When VTiSr3O7 [I4mm, tetragonal] is calculated with r²SCAN+U (remark: the magnetic order is undecided), the net magnetic moment μ is 0.00 μB/atom.
We ran r2SCAN meta-GGA on InVTi2 [Fm-3m, cubic] and found that its net magnetic moment μ is 0.46 μB/atom.
We ran r2SCAN meta-GGA on Ti2CaN3 [Immm, orthorhombic] and found that its net magnetic moment μ is 0.00 μB/atom.
When Cu9Mn3La2As7 [P-6, hexagonal] is calculated with r2SCAN meta-GGA, the net magnetic moment μ is 0.00 μB/atom.
We ran r2SCAN meta-GGA on Ir3Si [I4/mcm, tetragonal] and found that its net magnetic moment μ is 0.00 μB/atom.
We ran r2SCAN meta-GGA on Mn2NiS4 [Fd-3m, cubic] and found that its net magnetic moment μ is 0.86 μB/atom.
When CuPd3Ca2 [R-3m, rhombohedral] is calculated with r2SCAN meta-GGA, the net magnetic moment μ is 0.00 μB/atom.
We ran HSE06+D3 on KC6O3NH4 [P2_1/c, monoclinic] and found that its net magnetic moment μ is 0.00 μB/atom.
When testibiopalladite (PdSbTe) is calculated with DFT (PBEsol), the net magnetic moment μ is 0.00 μB/atom.
When Ta2TiC3 [P-3m1, trigonal] is calculated with r2SCAN meta-GGA, the net magnetic moment μ is 0.00 μB/atom.
We ran r2SCAN meta-GGA on Zn3Al2Te6 [R3] and found that its net magnetic moment μ is 0.00 μB/atom.
When RuPr2NaO6 [P2_1/c, monoclinic] is calculated with r²SCAN+rVV10 (remark: 4f moments left out), the net magnetic moment μ is 0.00 μB/atom.
When hafnium pentatelluride (HfTe5) [Cmcm, orthorhombic] is calculated with optB86b-vdW, the net magnetic moment μ is 0.00 μB/atom.
We ran r²SCAN+rVV10 on aluminium selenide (Al2Se3) [Cc, monoclinic] and found that its net magnetic moment μ is 0.00 μB/atom.
When Mn2FeCoP2 [Pmc21] is calculated with r2SCAN meta-GGA, the net magnetic moment μ is 0.00 μB/atom.
When HT-lithium cobaltate is calculated with r2SCAN meta-GGA, the net magnetic moment μ is 0.00 μB/atom.
We ran r2SCAN meta-GGA on CaSrTe2 [P-3m1, trigonal] and found that its net magnetic moment μ is 0.00 μB/atom.
When Ti5Fe3 [P4/mmm] is calculated with r2SCAN meta-GGA (remark: the magnetic order is undecided), the net magnetic moment μ is 0.05 μB/atom.
We ran r²SCAN+U on MnMgCa3O6 [R-3c, rhombohedral] and found that its net magnetic moment μ is 0.00 μB/atom.
We ran HSE06 hybrid DFT on Ag3PS4 [Pmn21] and found that its net magnetic moment μ is 0.00 μB/atom.
We ran r2SCAN meta-GGA on GaCa3N [Pm-3m, cubic] and found that its net magnetic moment μ is 0.00 μB/atom.
When PuSb3 [C2/m, monoclinic] is calculated with r2SCAN meta-GGA, the net magnetic moment μ is 0.00 μB/atom.
When TiRuO4 [Cmmm] is calculated with r2SCAN meta-GGA, the net magnetic moment μ is 0.00 μB/atom.
We ran r2SCAN meta-GGA on MnNiRhIn [F-43m] and found that its net magnetic moment μ is 1.26 μB/atom.